DFT results

Compound, Space group, Case, Theory, Remark, Result, measured
Li4TiV3O8, "P-1, triclinic", -, r2SCAN meta-GGA, -, maximum local spin moment 2.200 μB, -
V2B, "I4/mcm, tetragonal", -, WC, -, density of states within about 0.2 eV of the Fermi energy 0.624 states/eV per atom, -
Co2PtNiSi2, "P-4m2, tetragonal", -, GGA-PBEsol, -, bulk modulus B 209 GPa, -
Cr3GaHfSe8, "R3m, rhombohedral", ↑↑ spin arrangement, GGA-PBEsol, -, average volume per atom 21.5 Å3/atom, -
antiperovskite Ba3SnO, "Pm-3m, cubic", (110) in-plane biaxial strain of +1.2%, r2SCAN meta-GGA, -, crystal density 5.462 g/cm^3; mean nearest-neighbour distance 2.966 Å; min. Sn–1NN distance 3.839 Å; largest Sn–ligand distance in the first coordination shell 3.912 Å; strain along the (110) plane normal -0.684 %, -
rocksalt InAs, "Fm-3m, cubic", -, r2SCAN meta-GGA, -, E_form -0.16 eV per atom, InAs (F-43m): formation enthalpy -58.6 kJ/mol (298 K)
PuCl3, -, isolated sheet, GGA-PBEsol, doubtful, work function Φ 5.52 eV, -
Pt2Pd5, C2/m, -, r2SCAN meta-GGA, -, density of states within about 0.2 eV of the Fermi energy 1.884 states/eV per atom, -